DFT results

## initially bare ZrN(100), after adsorbing 14.3 S per nm², 0.84 nm² cell
r²SCAN+rVV10 results
remark: a rebuilt layer, which a real surface needn't reach; its electronic state is in doubt; the slab may be too thin
mean net atomic charge (Bader) before modification, surface Zr that gains 1 added S neighbors: 1.91 e
final-state mean Bader charge of surface zirconium bonded to 1 added S: 2.34 e
pre-modification average Zr–N back-bond distance (bonds that remain unbroken) at surface Zr sites that bind 1 added S: 2.291 angstrom
post-modification average Zr–N back-bond distance (unbroken bonds) at surface Zr sites with 1 added S: 2.241 angstrom

## initially clean TiO₂-ended tetragonal SrTiO₃(001) slab in which 7.4 O nm⁻² have each been replaced by 2 Cl, 1.21 nm² cell
r²SCAN+rVV10 results
remark: a rebuilt layer, which a real surface needn't reach
mean net atomic charge (Bader) before modification, surface Ti that gains 1 added Cl neighbors: 2.31 e
final-state mean Bader charge of surface titanium bonded to 1 added Cl: 2.28 e
pre-modification average Ti–O back-bond distance (bonds that remain unbroken) at surface Ti sites that bind 1 added Cl: 1.931 angstrom
post-modification average Ti–O back-bond distance (unbroken bonds) at surface Ti sites with 1 added Cl: 1.906 angstrom

## clean 4H-SiC(112̄0) after uptake of 14.9 HCl/nm², 1.07 nm² cell
r²SCAN+rVV10 results
remark: a rebuilt layer, which a real surface needn't reach
average Bader atomic charge before the modification, for lifted surface C bonded to 2 of the added H: -2.78 e
final mean Bader charge on lifted surface C with 2 bonds to added H: -1.50 e
avg. C–Si backbond length, pre-modification (only bonds left intact, raised surface C with 2 added H attached): 1.775 angstrom
C–Si bond length following modification, averaged over the intact back bonds of raised surface C bonded to 2 added H: 1.876 angstrom

## GaN(101̄0) slab with 1.0 HBr per nm² adsorbed on its originally bare surface, 0.99 nm² cell
r²SCAN+rVV10 results
mean net atomic charge (Bader) before modification, surface N that gains 1 added H neighbors: -1.59 e
final-state mean Bader charge of surface nitrogen bonded to 1 added H: -1.49 e
pre-modification average N–Ga back-bond distance (bonds that remain unbroken) at surface N sites that bind 1 added H: 1.858 angstrom
post-modification average N–Ga back-bond distance (unbroken bonds) at surface N sites with 1 added H: 1.941 angstrom